PBEsol, harmonic gives ZrCu2Zn [Fm-3m] (element: Zn) a softest optical mode frequency at q = 0 in GGA-PBEsol (negative if unstable) of 141 1/cm, an ω_max(Γ) (PBEsol, no NAC) of 225 1/cm, a lowest cell-doubling zone-boundary phonon frequency from PBEsol (imaginary frequencies given as negative) of 38 1/cm, a most negative imaginary-mode wavenumber calculated with the PBEsol functional (0 if none) of 0 1/cm, a highest phonon frequency calculated with PBEsol of 233 1/cm and an average phonon wavenumber in GGA-PBEsol of 150 1/cm.